Calculated properties

rhombohedral Ca$_2$La$_2$TeSe$_3$ (space group No. 166) by r2SCAN+rVV10 -> ΔH$_f$ -2.11 eV per atom
rhombohedral Hf$_3$Ni$_3$Bi$_3$Sb (space group No. 161) by Meep, on r2SCAN+rVV10 with the gap of HSE06 -> wire-grid polarisation extinction ratio for 248 nm light 31.1 dB, TM transmittance of the wire-grid polarizer at 248 nm 51 %
monoclinic Ba$_6$Y$_{17}$InO$_{32}$ (space group No. 6) by an independent-particle absorption spectrum (r2SCAN+rVV10, shifted to HSE06's gap) -> calculated optical absorption edge minus bandgap 0.83 eV, double refraction for 589 nm light 0.047, optical constant n at 589 nm 2.06
tetragonal In$_2$AlSb$_3$ (116) (space group No. 119) by r2SCAN+rVV10 -> specific surface energy 0.61 J/m²
triclinic ordered Hf$_{0.75}$Zr$_{0.25}$O$_2$ (space group No. 1) by DFT-r2SCAN -> average volume per atom 11.2 Å³ per atom
ScHfTe3 (space group P3m1) by DFT-r2SCAN -> rms Fermi velocity 5.07 10⁵ m/s, ħω_p,a 3.53 eV, plasma frequency for light polarized along b 3.53 eV, c-axis plasma frequency 0.81 eV
Gd2Au4O9 (space group P42/mnm) by HSE06, on the structure from r2SCAN -> ε$_∞$ (HSE06) 5.44
cubic Tl$_3$AsTe$_3$ (space group No. 198) by r2SCAN+rVV10 -> ΔH$_f$ -0.23 eV per atom
LaTiN2 (space group P4/nmm) by r2SCAN+rVV10 -> magnetic moment per atom 0.00 μB/atom
Ga7AlSb4As4 (space group Pm) by r2SCAN+rVV10 -> average volume per atom 25.4 Å³ per atom
quaternary Heusler TiVCrAl by DFT-r2SCAN -> ΔH$_f$ -0.34 eV per atom
hexagonal LaNiAsO$_6$ (space group No. 188) by DFT-r2SCAN -> magnetic moment per atom 0.00 μB/atom
orthorhombic IrAlSi (space group No. 41), temperature: 300, carriers: holes, doping: 19 by DFT-r2SCAN -> second-best-axis μ$_p$ at 300 K computed with AMSET 1405 cm² V⁻¹ s⁻¹, polar optical phonon (POP) fraction of intrinsic hole scattering at 300 K 98 %, polar optical phonon scattering rate of holes in the pure crystal at 300 K 8.1 per ps, AMSET carrier mobility at a p-type doping level of 10¹⁹ cm⁻³ and T = 300 K 899 cm² V⁻¹ s⁻¹, AMSET-predicted p-type electrical conductivity at a carrier density of 10¹⁹ cm⁻³ and T = 300 K 1440 S/cm, AMSET best-axis power factor S²σ at optimal hole doping at 300 K 11.5 μW/(cm K²)
hexagonal WRe$_3$C$_2$ (space group No. 187), start: PBEsol by G0W0@PBEsol -> PBEsol+G0W0 quasiparticle lifetime of electrons 2 eV above the Fermi level 11.7 fs, hot-electron inelastic scattering length at 2 eV by G0W0 starting from PBEsol 7.2 nm, hole lifetime at 2 eV (G0W0 on PBEsol) 9.9 fs, hole inelastic mean free path at 2 eV (G0W0 on top of PBEsol) 2.9 nm, hot-electron inelastic scattering length at 5 eV by G0W0 starting from PBEsol 0.9 nm
tetragonal Hg$_2$GeSiP$_4$ (space group No. 82) by DFT-HSE06 -> ΔH$_f$ -0.08 eV per atom
cubic Au$_3$TaTe$_4$ (space group No. 215), temperature: 300 by r2SCAN+rVV10 -> c-axis phonon thermal conductivity κ$_{ph}$ at T = 300 K (Boltzmann transport equation, r²SCAN meta-GGA) 1.82 W m-1 K-1
rhombohedral GdCuO$_2$ (space group No. 166) by HSE06 with independent particles, at long wavelengths -> Δn(ω→0) (IPA on HSE06 bands) 0.104, static refractive index (HSE06, independent-particle approximation) 2.00
monoclinic YZrO$_3$ (space group No. 5) by DFT-r2SCAN -> bulk modulus K 168 GPa
tetragonal Ta$_2$Ir$_2$InSb (space group No. 122) by DFT-r2SCAN -> density 13.74 g/cm3, formation energy ΔE$_{cp}$ relative to the most competing phases -44 meV/atom, cohesive energy per atom 6.41 eV per atom
trigonal ordered Ga$_{0.5}$Al$_{0.5}$N (space group No. 156) by HISS -> calculated E$_g$ (HISS) 5.11 eV, calculated HISS minimum direct gap minus fundamental gap 0.00 eV
trigonal PdGe$_2$O$_6$ (space group No. 162) by DFT-r2SCAN -> average volume per atom 9.7 Å³ per atom
hexagonal NaCu$_3$S$_3$ (space group No. 194) by DFT-r2SCAN -> minimum ħω_p over polarizations 1.20 eV, intermediate-to-maximum principal plasma frequency ratio 1, solar absorptance of a flat surface 48 %, −ε$_1$/ε$_2$ at 1064 nm 1.91, reflectance at 1064 nm 77 %, polarization-dependent reflectance difference (1064 nm) 45 points
tetragonal Cu$_3$AlS$_4$ (space group No. 121) by DFT-r2SCAN -> minimum ħω_p over polarizations 3.20 eV, intermediate-to-maximum principal plasma frequency ratio 1, solar absorptance of a flat surface 52 %, visible light transmittance of a film 200 nm thick 17 %, −ε$_1$/ε$_2$ at 555 nm 0.00, reflectance at 555 nm 5 %
monoclinic SrLa$_2$C$_6$ (space group No. 4) by AMSET without the carriers' screening of phonons (r2SCAN's bands fitted to HSE06's, with spin-orbit coupling) -> relative contribution of polar optical phonons to electron scattering in the pure crystal at 900 K 98 %, best-to-worst-axis S²σ ratio at 900 K from AMSET, at the electron concentration that maximizes the best-axis S²σ 6.9, maximum n-type power factor along the best axis at 900 K (AMSET) 13.4 μW/(cm K²), AMSET n-type conductivity at 900 K for n = 10¹⁹ cm⁻³ 9 S/cm, electron drift mobility μ computed using AMSET at a carrier density of 10¹⁹ cm⁻³ and 900 K 6 cm² V⁻¹ s⁻¹
cubic LiTiAl$_6$ (space group No. 225), spin-orbit: if heavy by linear response in r2SCAN -> λ 0.29
monoclinic Ag$_3$Au$_3$In (space group No. 8) by DFT-r2SCAN -> calculated bandgap 0.00 eV
Sc2ZrNb2Sn2H8 (space group P4/mmm) by DFT-r2SCAN -> magnetic moment per atom 0.00 μB/atom
rhombohedral PtTe (space group No. 166) by r2SCAN+rVV10 -> bulk modulus K 68 GPa
rhombohedral Ge$_2$Se$_3$ (space group No. 166) by DFT-r2SCAN -> bandwidth of hyperbolic dispersion 0.00 eV, CIELAB chroma C*$_{ab}$ 4, CIE L* 70, CIELAB a* 0.00, b* (yellowness/blueness) 4, minimum ħω_p over polarizations 3.56 eV
Hf3Ti (space group P-6m2) by DFT-r2SCAN -> signed spin polarisation of the current (majority +, minority −) 0.00 %, smallest unscreened plasma frequency for any polarisation direction 3.38 eV, intraband plasma frequency maximised over crystal directions 4.04 eV, ρλ product 14.9 10⁻¹⁶ Ω m², ρ × λ (best axis) 13.7 10⁻¹⁶ Ω m², highest ρλ among the transport axes 17.9 10⁻¹⁶ Ω m²
hexagonal Sc$_2$Os$_3$Al (space group No. 194) by DFT (LDA) -> rigidity modulus 55 GPa, modulus of elasticity 153 GPa
Cu10Mn2S7 (space group Cc) by DFT-r2SCAN -> maximum atomic magnetic moment μ$_{max}$ 4.11 μ_B, saturation magnetization 0.00 T, lowest energy among non-FM spin configurations, referenced to FM -141 meV per magnetic atom